DFT results

Formula & Symmetry & Case & Theory & Remark & Result \\
\hline
double perovskite La$_2$ZnTiO$_6$ & - & Nb-on-Ti substitution, in the growth that favours it most & r²SCAN with HSE06 band edges & further charges may be stable & formation energy (charge +1, Fermi level at VBM) -2.71 eV; formation energy (charge 0, Fermi level at VBM) 1.33 eV; formation energy (charge -1, Fermi level at VBM) 6.96 eV \\
HfZrO$_4$ & #2 & Zr interstitial, in the growth that favours it most & r²SCAN with HSE06 band edges & further charges may be stable & formation energy (charge +1, Fermi level at VBM) 0.29 eV \\